According to r2SCAN, Sn2GaRh5 (#55) has an electronic density of states N(EF) with SO coupling of 0.69 per eV per atom.
According to r2SCAN+U, MoHg2F5 (#12) has an electronic density of states N(EF) with SO coupling of 0.18 per eV per atom.
According to r2SCAN+U+rVV10, HgCoF2 (R-3m) has an electronic density of states N(EF) with SO coupling of 0.11 per eV per atom.
At the r2SCAN level, HfPd14Al (P4/mmm) shows an electronic density of states N(EF) with SO coupling of 0.83 per eV per atom.
According to r2SCAN, Sn6Ir7Zr4 (#229) has an electronic density of states N(EF) with SO coupling of 0.34 per eV per atom.
At the r2SCAN level, Sn2PtCa (#63) shows an electronic density of states N(EF) with SO coupling of 0.29 per eV per atom.
According to r2SCAN+rVV10, Ca2Ge2Bi (#127) has an electronic density of states N(EF) with SO coupling of 0.21 per eV per atom.
At the r2SCAN level, Pd5PtIn2 (Pbam) shows an electronic density of states N(EF) with SO coupling of 0.73 per eV per atom.
According to r2SCAN+rVV10, Nb2TaTe2Se4 (#156) has an electronic density of states N(EF) with SO coupling of 0.55 per eV per atom.
At the r2SCAN level, Pd4HfMg2Sc (#166) shows an electronic density of states N(EF) with SO coupling of 0.59 per eV per atom.
At the r2SCAN+rVV10 level, PtYCsTe3 (#11) shows an electronic density of states N(EF) with SO coupling of 0.05 per eV per atom.
At the r2SCAN+rVV10 level, MnTeI (Pmmn) shows an electronic density of states N(EF) with SO coupling of 0.52 per eV per atom.
At the r2SCAN level, Yb5Ge4 (#62) shows an electronic density of states N(EF) with SO coupling of 3.73 per eV per atom.
At the r2SCAN level, PtRh5Se8 (F-43m) shows an electronic density of states N(EF) with SO coupling of 0.64 per eV per atom.
At the r2SCAN level, Ag5Ir2La4 (#10) shows an electronic density of states N(EF) with SO coupling of 0.45 per eV per atom.
At the r2SCAN+rVV10 level, PtTeCl (#131) shows an electronic density of states N(EF) with SO coupling of 0.26 per eV per atom.
According to r2SCAN, BiAu6Pd5 (#71) has an electronic density of states N(EF) with SO coupling of 0.33 per eV per atom.
According to r2SCAN, ZnIr3Ti2 (#123) has an electronic density of states N(EF) with SO coupling of 0.62 per eV per atom and a spin-orbit-corrected cohesive energy E_coh of 5.76 eV per atom.
At the r2SCAN level, Fe3Pt5 (Cmmm) shows an electronic density of states N(EF) with SO coupling of 0.46 per eV per atom and a spin-orbit-corrected cohesive energy E_coh of 5.24 eV per atom.
According to r2SCAN, Al8IrSc2 (#123) has an electronic density of states N(EF) with SO coupling of 0.29 per eV per atom and a spin-orbit-corrected cohesive energy E_coh of 4.53 eV per atom.
At the r2SCAN level, CuPt4Y2Si3 (#115) shows an electronic density of states N(EF) with SO coupling of 0.43 per eV per atom and a spin-orbit-corrected cohesive energy E_coh of 5.72 eV per atom.
According to r2SCAN, Zn9Ir2Ca (#141) has an electronic density of states N(EF) with SO coupling of 0.38 per eV per atom and a spin-orbit-corrected cohesive energy E_coh of 2.62 eV per atom.
At the r2SCAN+rVV10 level, TiHf2Se6 (#12) shows an electronic density of states N(EF) with SO coupling of 0.016 per eV per atom.
At the r2SCAN level, Al3RuHf (#221) shows an electronic density of states N(EF) with SO coupling of 0.38 per eV per atom and a spin-orbit-corrected cohesive energy E_coh of 5.15 eV per atom.
At the r2SCAN level, Pd4MgCa2Sb3 (#115) shows an electronic density of states N(EF) with SO coupling of 0.42 per eV per atom.
According to r2SCAN, Os6Yb4O19 (#197) has an electronic density of states N(EF) with SO coupling of 0.81 per eV per atom.
According to r2SCAN, IrFeSc4 (#15) has an electronic density of states N(EF) with SO coupling of 0.77 per eV per atom and a spin-orbit-corrected cohesive energy E_coh of 4.87 eV per atom.
At the r2SCAN level, Sn4Ni2Y3 (#12) shows an electronic density of states N(EF) with SO coupling of 0.46 per eV per atom.
According to r2SCAN, TaNb14Au (P4/mmm) has an electronic density of states N(EF) with SO coupling of 0.91 per eV per atom.
At the r2SCAN level, SnCoFe2C (#65) shows an electronic density of states N(EF) with SO coupling of 0.42 per eV per atom.
According to r2SCAN+U, ScNi2PbO6 (#146) has an electronic density of states N(EF) with SO coupling of 0.18 per eV per atom.
According to r2SCAN, Al2RhHf6 (#189) has an electronic density of states N(EF) with SO coupling of 0.89 per eV per atom and a spin-orbit-corrected cohesive energy E_coh of 5.85 eV per atom.